First-principles data

Fe2AsI (R3m) by rev-vdW-DF2 (remark: doubtful: the run may have ended in a false, metastable or unconverged electronic or spin state) -> density of states within about 0.2 eV of the Fermi energy 0.988 states/eV per atom, average Fermi velocity 2.039 10⁵ m/s, spin polarisation of the electronic states near the Fermi level 14.08 %, largest local spin magnetic moment μ_spin 2.391 Bohr magnetons